Simulation summary

Crystal & System & Functional & Remark & Activation energy from the adsorbed state [eV] & Transition-state energy relative to the separated reactants [eV] & E$_{a}$,rev [eV] & Overall activation energy (maximum energy increase from any state to any subsequent state) [eV] \\
\hline
α-cristobalite SiO2(101) with 4.9 single silanols per nm² & etch step (*O)3SiF + Cl2(g) → (*O)2SiClF + *OCl (Cl2 breaking the Si-O back bond), 1.63 nm² cell & r²SCAN+rVV10 & this method missed its lab check on barriers; a lower path may exist & 3.36 & 2.97 & 1.14 & 3.36 \\